{"compound": "elementary step HF* → F* + H* on O/Mo(110) (O precoverage 10.7 nm⁻²)", "system": "1.12 nm² surface supercell", "method": "RPBE//rev-vdW-DF2", "remark": "not checked against measurements; the layer rearranges into a lower form than its reference; the layer has a lower arrangement that the search missed", "ΔE of reaction with adsorbates at infinite separation [eV]": -0.98}
{"compound": "cyclo[CH(O)CHCHCHCHCH]_ad + O_ad → cyclo[CCHCH(O)CHCHCH]_ad + OH_ad on the (101̄5) surface of Ru", "method": "optB88-vdW//rev-vdW-DF2", "remark": "not checked against measurements", "ΔE of reaction with adsorbates at infinite separation [eV]": 0.46}
{"compound": "reaction RhO(EtCp)* → RhO* + (EtCp)* on Rh(211)", "method": "RPBE//rev-vdW-DF2", "remark": "this method puts whole depositions too far uphill; a bond is so stretched that an adsorbate may be little more than its pieces", "ΔE of reaction with adsorbates at infinite separation [eV]": -0.16}
{"compound": "reaction Ir(MeCp)* → Ir(cyclo[C(CH2)CHCHCHCH])* + H* on Ir(111)", "method": "rev-vdW-DF2", "remark": "this method puts whole depositions too far uphill", "ΔE of reaction with adsorbates at infinite separation [eV]": 0.12}
{"compound": "amorphous SiO2", "system": "reaction Si-O + CH3OH → Si-OCH3 + H-O of one molecule with one Si-O bond, lowest found in a search over such bonds", "method": "r2SCAN on r2SCAN+rVV10 geometries", "remark": "the same calculation in r2SCAN+rVV10 missed its lab check on reaction energies; a learned potential made the glass", "reaction energy relative to the gas-phase molecule and the pristine glass (negative = exothermic) [eV]": -0.68}
{"compound": "Si(111), with one H on each top Si atom", "system": "etch step (*Si)SiH3 + H(g) → *Si• + SiH4(g) (H• breaking the last Si-Si back bond), 1.15 nm² cell", "method": "r2SCAN+rVV10", "remark": "not checked against measurements", "ΔE_rxn with reactants and products at infinite separation [eV]": -0.98, "relative energy of the adsorbed product state (separated reactants = 0) [eV]": -1.16, "E_des of the gaseous product [eV]": 0.18}